First-principles data

When Pb_Ga (next to 2 As and 2 Se) in Ag1 As2 Ga3 Se2 (space group P-4m2, #115) (on 1 of 12 sublattice sites) is calculated with DFT (PBEsol), the energy of substitution is 1.36 eV.

When Co4 Fe1 Ni12 Pt1 (space group P-1, #2) is calculated with MACE-MPA-0 (machine-learned potential), the bulk modulus K is 213 GPa.

We ran HSE06 hybrid DFT on a neutral N interstitial in MgPd2Zn (space group I4/mmm) (32-atom cell) and found that its DOS within ~0.4 eV of EF is 0.196 states/eV per atom.

When Ni5 Pt3 (space group P4/mmm, #123) is calculated with MEAM (force field), the bulk modulus K is 214 GPa.

When CsKNa2TeSe (space group Pm) is calculated with HSE06 hybrid DFT, the formation energy is -1.15 eV per atom.

We ran DFT (PBEsol) on Cl_P in ordered Hf0.5Zr0.5As0.5P0.5 (space group P63mc, #186) (on 1 of 8 sublattice sites) and found that its energy of substitution is 2.00 eV.

We ran r2SCAN meta-GGA on the (110) surface of Ag2 Ge1 Hg1 Se2 Te2 (space group Fmm2, #42) (thickness t = 15.3 Å) and found that its surface energy γ is 0.23 J m-2.

When Se7 Sn5 (space group C2/m, #12) is calculated with LAK (remark: doubtful: it includes the strain energy of another functional's geometry), the formation energy is -0.33 eV per atom.

We ran HISS on the (111) surface of B1 Rh6 Ti2 (space group Fm-3m, #225) (thickness t = 13.5 Å) and found that its theoretical bandgap is 0.00 eV.

We ran G0W0+BSE on a 2D form of ordered MoS0.5Te1.5 (space group C2/m, #12) (number of layers: 1) and found that its lowest direct exciton binding energy is 0.456 eV and its lowest dipole-allowed exciton energy is 1.416 eV.

We ran r2SCAN+rVV10 on the (100) surface of Ni2 Si1 Sr1 (space group Pmmn, #59) (thickness t = 4.0 Å) and found that its DOS within ~0.2 eV of EF is 0.423 states/eV per atom.

We ran r2SCAN meta-GGA on Br3 Fe1 Tl1 (space group Pnma, #62) and found that its average volume per atom is 28.3 Å³ per atom.

When the (11-20) surface of Ca1 Ni3 Sr1 (space group P3m1, #156) (thickness t = 4.0 Å) is calculated with r2SCAN meta-GGA, the surface energy γ is 1.04 J m-2.

When neutral v_Mo in Mo1 V4 Zr1 (space group F-43m, #216) (cell size N_atoms = 24) is calculated with r2SCAN meta-GGA, the maximum host-atom displacement Δr_max is 0.137 Å.

When ordered ScSn0.5Ge0.5SbTe4 (space group Pm, #6) is calculated with LAK (remark: doubtful: it includes the strain energy of another functional's geometry), the formation energy referenced to the R3m phases of ScSnSbTe4 and ScGeSbTe4 is 1.204 meV/atom.

When Ag substituting for Pt in Y2Pt2Sn (space group P4/mbm) (1 in 12) is calculated with r2SCAN meta-GGA (remark: doubtful: it includes the strain energy of another functional's geometry), the energy of substitution is 1.65 eV.